Simulation summary

Calculations on InGaZnO4 (R3m) (+3% uniaxial strain along [0001], other dimensions held) with GGA-PBEsol yield a calculated smallest direct gap of 0.979 eV. As measured, unstrained InGaZnO4 (R-3m) has a band gap of 3.5 eV (single crystal).

Calculations on a two-dimensional (2D) nanosheet of Hf₃S₅Se (strained +1.5% along both in-plane axes) with HSE06 hybrid DFT yield a calculated smallest direct gap of 2.648 eV.

Calculations on calcium carbide-I (I4/mmm) with HSE06@PBE yield a calculated smallest direct gap of 3.765 eV.

Calculations on SiGe (P-6m2) (+1% uniaxial strain along [11-20]) with GW (G₀W₀@PBE) yield a calculated smallest direct gap of 0.982 eV.